Compound, Case, Theory, Remark, ⁷³Ge Fermi contact hyperfine interaction [MHz], ⁷³Ge axial hyperfine parameter b (defined by A∥ = a + 2b) [MHz]
Ge (germanium), "sulfur–silicon complex (S_Ge–Si_Ge), at the measured lattice, charge +1, spin 1/2, about Cs symmetry, nucleus: Ge with 4 Ge at 2.44 to 2.45 Å, 6.09 Å from the atom with the most spin", r2SCAN on HSE06 geometries, the isotropic part lacks core polarization, -12.5, -1.28